Simulation summary

Ca2LaMn3O9 in Pnma was studied in DFT-HSE06, where its size of the largest magnetic moment inside any manganese atomic sphere equals 2.98 Bohr magnetons.

NaMn3Cl8 in C2/m, #12 was studied in r2SCAN+U+rVV10, where its bulk modulus K equals 20 GPa.

SrSb2Se4 in Cmcm, #63 was studied in r2SCAN+rVV10, where its average electron effective mass equals 0.18 m₀.

Sr2Pd4Ge3Bi in P-4m2, #115 was studied in DFT-r2SCAN, where its interband ε2 at 3 eV equals 5.0 and its interband ε2 at 5 eV equals 7.0.

AuGaO2 in R-3m was studied in DFT-r2SCAN, where its mean Au Bader volume equals 18.9 Å^3, its mean Ga Bader volume equals 7.1 Å^3 and its mean O Bader volume equals 11.1 Å^3.

Mg3Ni4Ga2 in C2/m, #12 was studied in DFT-r2SCAN (remark: metallic, and in good metals electrons carry most of the heat), where its Pugh's ductility index (B/G) equals 2.31, its longitudinal sound velocity vL equals 4.95 km s⁻¹, its transverse sound velocity equals 2.60 km s⁻¹, its average speed of sound equals 2.90 km s⁻¹, its θ_Debye equals 350 K and its κph,min equals 0.93 W m⁻¹ K⁻¹.

Within DFT-r2SCAN, Ba2RhAuGe in P4/nmm, #129 is found to have a R at λ = 450 nm of 39 %, a R at λ = 550 nm of 41 %, a R at λ = 633 nm of 48 % and a R at λ = 650 nm of 50 %.

GdBrF2 in R-3m, #166 was studied in r2SCAN+rVV10, where its valence-band hole effective mass within the ab plane equals 1.5 m₀.

Within r2SCAN+rVV10, WO(P2O7) in C2/m, #12 is found to have an in-plane me* of 0.86 m₀, a density-of-states mass of conduction electrons of 3.1 m₀, a conduction band effective density of states Nc at 300 K of 1.4e+20 cm^-3, an energy of the next conduction band above the lowest one of 0.01 eV, a hole mass of 8.0 m₀ and an intralayer hole effective mass of 5.4 m₀.

Sr3Pt5Al6 in Pmmn, #59 was studied in DFT-r2SCAN, where its minimum Pt–Al interatomic distance equals 2.47 Å and its minimum Sr–Pt interatomic distance equals 3.13 Å.

Ta2NiRuSn2 in I-42d, #122 was studied in r2SCAN shifted to the HSE06 gap, where its refractive index for 589 nm light polarised normal to the c axis equals 6.67 and its refractive index n in the crystallographic c direction at λ = 589 nm equals 6.56.

IrPt3 in R-3m, #166 was studied in DFT-r2SCAN, where its Drude plasma energy ħΩ_p equals 7.35 eV, its square root of the mean-square Fermi velocity equals 4.49 ×10⁵ m/s, its λ × ρ0 equals 4.66 ×10⁻¹⁶ Ω m², its ħω_p,min equals 6.70 eV, its maximum plasma energy ħω_p equals 7.65 eV and its resistivity–mean free path product along the best axis equals 4.43 ×10⁻¹⁶ Ω m².

Within r2SCAN+U shifted to the HSE06 gap, Mn2VSbO6 in P21/c is found to have a long-wavelength index of refraction of 2.04, a high-frequency relative permittivity of 4.16, a refractive index at 589 nm of 2.09, a birefringence in the long-wavelength limit of 0.060, a birefringence at 589 nm of 0.072 and an Abbe no. of 27.

TmMn2Ge2 in I4/mmm, #139 was studied in DFT-r2SCAN, where its ⟨q_Bader⟩(Tm) equals 1.64 e, its ⟨q_Bader⟩(Mn) equals 0.39 e and its ⟨q_Bader⟩(Ge) equals -1.21 e.

CrIrO4 in I41md, #109 was studied in r2SCAN+U, where its E_form equals -1.59 eV atom⁻¹.

Ba2LaMoO6 in C2/m, #12 was studied in r2SCAN+U, where its dE_g/dP equals -9.3 meV/GPa, its calculated band gap volume deformation potential equals 1.19 eV, its calculated volume deformation potential of the minimum direct band gap equals 0.90 eV, its logarithmic volume derivative of the magnetic moment equals 0.34 and its bulk modulus (K) equals 128 GPa.